At the PBEsol level, Ti2NbGe6 (C222, #21) shows a θD^el of 504.1 K. At the PBEsol level, SrNiSO6 (P312, #149) shows a θD^el of 555.4 K. According to PBEsol, ZnIn2SnN4 (Pmm2) has a θD^el of 393.0 K. According to PBEsol, NiAg3 (P4/mmm, #123) has a θD^el of 265.2 K. According to HSE06, VMoP2 (P-3m1, #164) has a θD^el of 693.2 K. According to MACE-MPA-0 (machine-learned potential), CsRbNa2Zr2O6 (Amm2, #38) has a θD^el of 262.1 K. According to r2SCAN, IrSbAs (P2_1/c, #14) has a θD^el of 366.2 K. At the rVV10 level, LiSr2AgO4 (P4/mmm) shows a θD^el of 406.9 K. At the PBEsol level, KNaCa2F2Br4 (Amm2, #38) shows a θD^el of 202.5 K. According to PBEsol, Na2Li2CaP2 (R-3m, #166) has a θD^el of 465.8 K. At the LDA level, Cs2SN2 (R-3m, #166) shows a θD^el of 190.1 K. At the HSE06 level, MgNiGa (I4mm, #107) shows a θD^el of 403.2 K. At the PBEsol level, Li3AgGe2O6 (P2_1, #4) shows a θD^el of 357.5 K. According to PBEsol, V3PtB4 (Pmmm, #47) has a θD^el of 671.2 K. At the r2SCAN level, CsRbPb2F6 (Pm, #6) shows a θD^el of 114.6 K. At the PBEsol level, CsScSe2 (R-3m, #166) shows a θD^el of 248.0 K. At the PBEsol level, Ba2IrNiO6 (Fm-3m, #225) shows a θD^el of 418.0 K. According to BEEF-vdW, Mg2HgZnS4 (P-4m2) has a θD^el of 265.4 K. According to HSE06, ScRhCu2 (P4/mmm, #123) has a θD^el of 371.5 K. At the r2SCAN level, AgAuAlAsS4 (P1, #1) shows a θD^el of 209.6 K. According to PBEsol, RbNaSn2Cl6 (R3, #146) has a θD^el of 93.58 K. At the HSE06 level, Ta5Al (Cmmm, #65) shows a θD^el of 260.4 K. According to HISS, CaMgAu2 (P4/mmm, #123) has a θD^el of 202.8 K. According to PBEsol, CsRbIn2Cl6 (Cm, #8) has a θD^el of 112.6 K.